First-principles data

InGaS2 [P2/m], (101) surface | r2SCAN+rVV10 (remark: perhaps lowered by a distortion) | surface energy σ: 0.56 J m-2
InGa3S4 [Pnma, no. 62], (1 0 1) face, same facet, different termination | r2SCAN+rVV10 | surface energy σ: 0.55 J m-2
K2AgGaH6 [Fm-3m, no. 225], (2 1 0) face | r2SCAN+rVV10 | surface energy σ: 0.26 J m-2
Hf2ZrN [Cmmm, no. 65], (0 2 1) face | DFT-r2SCAN | surface energy σ: 2.19 J m-2